Calculated properties

According to GGA-PBEsol, ZrSnGeSiO8 [Pm] has a theoretical band gap of 1.5 eV.